* reaction Cu(dmap)* → Cu(CH3N(CH3)CH2C(CH3)O)* + H* on Cu(111), dmap: 1-dimethylamino-2-propoxide: rev-vdW-DF2 (remark: this method missed its lab check; the barrier may be too low, as DFT didn't follow the whole path) activation energy from the adsorbed reactant 1.26 eV
* the reaction SiClF2* → SiF2* + Cl* on Ru/Si-terminated CsCl-type RuSi(110): optB88-vdW//rev-vdW-DF2 (remark: the same calculation in rev-vdW-DF2 missed its lab check) activation energy from the adsorbed reactant 0.79 eV
* splitting of surface-bound SiH4 into adsorbed SiH3 and one hydrogen adatom on the silicon-terminated (112) face of tetragonal MoSi2 precovered with 7.3 oxygen atoms per square nanometer, 1.24 nm² surface supercell: r2SCAN+rVV10//rev-vdW-DF2 (remark: the same calculation in rev-vdW-DF2 missed its lab check on clean surfaces' barriers; the surface itself rearranges; the layer rearranges into a lower form than its reference; the layer has a lower arrangement that the search missed; counts from the reactant's rearranged layer; may include a further rebuilding of the surface) activation energy from the adsorbed reactant 0.80 eV, reverse activation barrier from the separately adsorbed products 2.14 eV
* *Al(CH3)3Cl → *Al(CH3)3 + *Cl over W(110): optB88-vdW//rev-vdW-DF2 (remark: the same calculation in rev-vdW-DF2 missed its lab check; a bond is so stretched that an adsorbate may be little more than its pieces; the barrier may be far too high, as the path may not begin at the reactant's lowest pose; further bonds break past the saddle) activation energy from the adsorbed reactant 1.25 eV
* decomposition of surface-bound MoO2Cl2 to surface-bound MoO2Cl and Cl on Mo(110) already carrying 8.0 Cl adatoms per nm², 1.12 nm² surface supercell: optB88-vdW//rev-vdW-DF2 (remark: the same calculation in rev-vdW-DF2 missed its lab check on clean surfaces' barriers; the layer rearranges into a higher form than its reference, and a lower one may exist) activation energy from the adsorbed reactant 0.47 eV, apparent activation energy relative to the gas-phase reactant -0.91 eV, change in apparent activation energy relative to the clean surface, both measured from the gas phase 3.56 eV
* splitting of surface-bound MoO(NH3)(OH) into surface-bound MoO(NH2)(OH) and one hydrogen adatom on the (001) face of beta-Mo2N terminated by molybdenum and nitrogen: r2SCAN+rVV10//rev-vdW-DF2 (remark: the same calculation in rev-vdW-DF2 missed its lab check; the barrier may be too low, as DFT didn't follow the whole path) activation energy from the adsorbed reactant 1.16 eV
* the reaction CH3CH2CH3* → CH3CH2CH2* + H* on Co(0001): rev-vdW-DF2 (remark: this method missed its lab check) activation energy from the adsorbed reactant 0.85 eV, apparent activation energy relative to the gas-phase reactant 0.51 eV
* the reaction AlFI3* → AlI3* + F* on Al/Ir-terminated IrAl(110): rev-vdW-DF2 (remark: this method missed its lab check; a bond is so stretched that an adsorbate may be little more than its pieces; the barrier may be far too high, as the path may not begin at the reactant's lowest pose; only an estimate, as no saddle converged) activation energy from the adsorbed reactant 1.75 eV
* the reaction CH3N(CH)CH2* → CH3NCH2* + CH* on Al-terminated RuAl(100): r2SCAN+rVV10//rev-vdW-DF2 (remark: the same calculation in rev-vdW-DF2 missed its lab check) activation energy from the adsorbed reactant 1.13 eV
* the reaction Ru(CH2CHCHCH2)* → Ru(CH2CHCHCH)* + H* on Ru(0001) precovered with 11.8 O per nm², 1.02 nm² cell: optB88-vdW//rev-vdW-DF2 (remark: the same calculation in rev-vdW-DF2 missed its lab check on clean surfaces' barriers; the barrier may be too high, as the path starts above the reactants' lowest state) activation energy from the adsorbed reactant 1.47 eV, reverse activation barrier from the separately adsorbed products 0.59 eV
* cyclo[C(CH2CH3)(SiCl2)CHCHCHCH]* -> cyclo[C(CH2CH3)(SiCl)CHCHCHCH]* + Cl* on Si-terminated CoSi2(111): r2SCAN+rVV10//rev-vdW-DF2 (remark: the same calculation in rev-vdW-DF2 missed its lab check) activation energy from the adsorbed reactant 0.44 eV
* CCHO(ads) → HCO(ads) + C(ads) on Ir(111): r2SCAN+rVV10//rev-vdW-DF2 (remark: the same calculation in rev-vdW-DF2 missed its lab check) activation energy from the adsorbed reactant 0.54 eV
* reaction cyclo[CCHCHCHCH]* → CHCHCHCHC* on Si-terminated C54-TiSi2(111): rev-vdW-DF2 (remark: this method missed its lab check; the surface itself rearranges) activation energy from the adsorbed reactant 1.43 eV
* the reaction CH3CCH* → CH3CC* + H* on Al-terminated Al3Ta(110): RPBE//rev-vdW-DF2 activation energy from the adsorbed reactant 1.30 eV, apparent activation energy relative to the gas-phase reactant 0.36 eV
* C2H5* → CH3* + CH2* on the Ni/Si-terminated NiSi(010) surface (b < a < c): r2SCAN+rVV10//rev-vdW-DF2 (remark: the same calculation in rev-vdW-DF2 missed its lab check) activation energy from the adsorbed reactant 2.24 eV
* iodine abstraction from adsorbed Al(N(CH3)2)2I by the aluminum-terminated (110) face of gamma-TiAl to leave Al(N(CH3)2)2 and I on the surface: rev-vdW-DF2 (remark: this method missed its lab check) activation energy from the adsorbed reactant 0.22 eV, apparent activation energy relative to the gas-phase reactant -2.69 eV
* reaction Rh(cod)(Cp)* → Rh(cyclo[CH2CH2CHCHCH2CHCHCH])(Cp)* + H* on Rh(111) precovered with 10.2 H per nm², 1.57 nm² cell, cod: 1,5-cyclooctadiene: optB88-vdW//rev-vdW-DF2 (remark: the same calculation in rev-vdW-DF2 missed its lab check on clean surfaces' barriers) activation energy from the adsorbed reactant 0.70 eV, change in apparent activation energy relative to the clean surface, both measured from the gas phase 0.10 eV
* CH3* dissociation to CH2* + H* on Si-terminated RhSi(011), a MnP-type structure indexed with b < a < c: optB88-vdW//rev-vdW-DF2 (remark: the same calculation in rev-vdW-DF2 missed its lab check) activation energy from the adsorbed reactant 1.34 eV
* the reaction CH2OH* → HCHO* + H* on Al-terminated θ-CuAl2(001): rev-vdW-DF2 (remark: this method missed its lab check) activation energy from the adsorbed reactant 0.46 eV
* *CH2CNHC → *CH2CNC + *H over Ni(111): r2SCAN+rVV10//rev-vdW-DF2 (remark: the same calculation in rev-vdW-DF2 missed its lab check) activation energy from the adsorbed reactant 1.23 eV
* the reaction CH3O* → HCHO* + H* on Pt(111): rev-vdW-DF2 (remark: this method missed its lab check) activation energy from the adsorbed reactant 0.24 eV
* SiIN(C(CH3)(NCH(CH3)2))(CH(CH3)2)* dissociation to I* + SiN(C(CH3)(NCH(CH3)2))(CH(CH3)2)* over the nickel-terminated (100) facet of δ-Ni2Si (lattice constants b < a < c): r2SCAN+rVV10//rev-vdW-DF2 (remark: the same calculation in rev-vdW-DF2 missed its lab check; the barrier may be too low, as DFT didn't follow the whole path) activation energy from the adsorbed reactant 0.02 eV
* reaction AlCpI* → AlI* + (Cp)* on Al/Sc-terminated Al3Sc(111): optB88-vdW//rev-vdW-DF2 (remark: the same calculation in rev-vdW-DF2 missed its lab check) activation energy from the adsorbed reactant 0.23 eV
* dissociation of adsorbed SiHF3 into SiHF2* and F* on Si-terminated t-WSi2(112) (tetragonal): optB88-vdW//rev-vdW-DF2 (remark: the same calculation in rev-vdW-DF2 missed its lab check) activation energy from the adsorbed reactant 0.83 eV, apparent activation energy relative to the gas-phase reactant 0.54 eV
* reaction Mo(cyclo[CCHCHCHCH])(Cp)* → Mo(Cp)* + cyclo[CCHCHCHCH]* on Si-terminated Mo3Si(110): r2SCAN+rVV10//rev-vdW-DF2 (remark: the same calculation in rev-vdW-DF2 missed its lab check) activation energy from the adsorbed reactant 1.04 eV
* the reaction CH3CH2CH* → CH3CH2C* + H* on Si-terminated IrSi(011) (axes b < a < c): optB88-vdW//rev-vdW-DF2 (remark: the same calculation in rev-vdW-DF2 missed its lab check) activation energy from the adsorbed reactant 1.20 eV
* the reaction Si2H6* → 2 SiH3* on Sc/Si-terminated ScSi(010) (axes c < a < b): optB88-vdW//rev-vdW-DF2 (remark: the same calculation in rev-vdW-DF2 missed its lab check; the barrier may be too low, as DFT didn't follow the whole path; an earlier saddle may be higher; the saddle is mainly another motion than the bond's breaking) activation energy from the adsorbed reactant 0.52 eV, apparent activation energy relative to the gas-phase reactant -1.36 eV
* reaction Co(iPr-amd)2* → Co(CH3CH(CH2)NC(CH3)NCH(CH3)CH3)(iPr-amd)* + H* on Co/Si-terminated CoSi(100), iPr-amd: N,N'-diisopropylacetamidinate: optB88-vdW//rev-vdW-DF2 (remark: the same calculation in rev-vdW-DF2 missed its lab check; close to its periodic image, so may depend on the cell's size; the barrier may be too low, as DFT didn't follow the whole path) activation energy from the adsorbed reactant 0.62 eV
* AlF* → Al* + F* step on the (110) surface of RhAl with mixed Al/Rh termination: optB88-vdW//rev-vdW-DF2 (remark: the same calculation in rev-vdW-DF2 missed its lab check) activation energy from the adsorbed reactant 1.50 eV, apparent activation energy relative to the gas-phase reactant -1.32 eV